DFT results

formula	symmetry	theory	remark	result
Li5Co3O8	F222	r2SCAN+U	-	largest atomic moment 0.98 μB
CuMn3Cr4O12	Imm2	r²SCAN	the magnetic order is undecided	largest atomic moment 3.31 μB; magnetisation 1.31 T; size of the spin polarisation at Fermi level 100 %; lead of parallel spins over the best other order 2 meV per magnetic atom
MgNiFeO4	Imma	r2SCAN+U	-	largest atomic moment 3.46 μB; magnetisation 0.32 T; size of the spin polarisation at Fermi level 100 %; lead of parallel spins over the best other order -52.4 meV per magnetic atom
Na5Ca3Mn2Se10	C2/m	r²SCAN	the magnetic order is undecided	largest atomic moment 3.44 μB; magnetisation 0.13 T; size of the spin polarisation at Fermi level 42 %; lead of parallel spins over the best other order 3 meV per magnetic atom